First-principles data

GGA-PBEsol run on Pt2Pd4B (space group Fddd), neutral Pd vacancy, 28-atom cell, from the pure elements finished: ΔEf = 1.4 eV
GGA-PBEsol run on Au15AgIn4 (space group P4/mmm) finished: near-Fermi-level density of states (DOS, window half-width ≈ 0.4 eV) = 0.327 states/eV per atom